Calculated properties

We ran r2SCAN on monoclinic Zn₂MnPd₂O₈(311̄) surface (space group C2/m) (terminated by O over O and PdO) and found that its surface energy is 1.17 J/m2.
We ran r2SCAN with HSE06 band edges on Pr on Sc's site in wolframite-type ScTaO4 (space group P2/c) (remark: further charges may be stable; 4f levels left out) and found that its transition level above valence band (+4/0) is 0.66 eV and its transition level below conduction band (+4/0) is 5.14 eV.
We ran HSE06 on the (110) surface of Bi(TeO3)I (space group P21/c) (ending in O over O (out of TeO2), Te, TeO (out of TeO2) and O, from the bulk band edges) and found that its electron affinity is 3.02 eV.
When cubic NaPrTe₂ (space group Fd3̄m) is calculated with r2SCAN+rVV10 with HSE06 band edges, the p type limit above valence band is 0.21 eV and the n type limit below conduction band is -0.55 eV.
When the point defect Liᵢ in tetragonal yttrium thiophosphate (space group I4₁/acd) (Δμ at the growth limit of lowest defect ΔHf) is calculated with r2SCAN with HSE06 band edges (remark: further charges may be stable), the formation energy with Fermi level in mid gap is 0.51 eV.
When a statistically disordered mixed crystal of LaV₀.₈₇₅Sc₀.₁₂₅O₃ (space group P2₁/c) is calculated with r2SCAN+U, the mixing energy is 3.5 meV/atom, the interaction parameter is 0.161 eV per shared site, the density is 6.40 g/cm³ and the volume above Vegard's law is 0.1 %.
When the (110) surface of Cu2MnSn (space group Fm-3m) (ending in Cu2MnSn over Cu2MnSn) is calculated with r2SCAN, the surface energy is 0.96 J/m2.
When orthorhombic La₃Ga₂Sn₃(110) surface (space group Cmcm) (terminated by Sn over Sn and 2 La) is calculated with r2SCAN, the work function is 3.42 eV.